Simulation summary

We ran r²SCAN molecular dynamics on one impact of a neutral 50 eV Ar atom on uncovered TiN(100) substrate (incident along the normal, aimed at a point 0.1 Å from the highest Ti atom, on a line that passes 0.10 Å from Ti 0.2 Å below the top and 0.10 Å from N 2.2 Å below the top, slab at 0 K) (remark: one trajectory, not a mean) and found that its final KE of the retained atoms (t = 370 fs) is 8.44 eV, its net potential energy gained by the end of the 370 fs simulation is 20.21 eV and its E_diss (damping into the surrounding solid, end of the 370 fs run) is 17.04 eV.
When one impact of a neutral 50 eV Ar atom on reconstructed a-SiO2 surface with F (incident along the normal, on a line that passes 0.56 Å from F 1.4 Å below the top and 0.92 Å from Si 2.3 Å below the top, slab at 0 K) is calculated with r²SCAN molecular dynamics (remark: the slab is thin for this impact; one trajectory, not a mean; a learned potential made the glass), the final KE of the retained atoms (t = 290 fs) is 9.37 eV, the net potential energy gained by the end of the 290 fs simulation is 18.19 eV and the E_diss (damping into the surrounding solid, end of the 290 fs run) is 22.43 eV.